Computed values

At the HSEsol level, orthorhombic ordered Na<sub>0.5</sub>Li<sub>0.5</sub>CuSe [Immm, #71] shows a computed band gap of 1.85 eV.

At the GW (G0W0 from PBE) level, zinc-blende GeC [F-43m] shows a computed band gap of 2.32 eV.